Calculations on Cs2S3 (space group Cmc21) with PBEsol yield a min. optical phonon freq. at Γ (imag. as negative) of 30.16 1/cm.
With PET-OMat-S (machine-learned potential), we obtain for Al4N3P (space group P3m1) a bulk modulus of 142 GPa.
Calculations on C4Hf4OZr (space group R3m) with r2SCAN yield a theoretical band gap of 0.0 eV.
Calculations on SeTe11 (space group C2) (-1% biaxial strain in the (001) plane) with PBEsol yield a mean in-plane stress σ_∥ (positive = tensile) of -0.554 GPa.